compound	space group	method	n-type pinning energy below the CBM [eV]
KCdP	P63/mmc	the study of doping limits (r2SCAN, against HSE06's band edges)	-0.70